Calculated properties

Within r²SCAN+rVV10, monoclinic Rb$_6$Au$_2$H$_3$Br (C2/m) is found to have a volume of 31 Å³/atom.

Within r²SCAN+U, AgCr(PO4)2 (P-1) is found to have a formation energy of -1.9 eV/atom.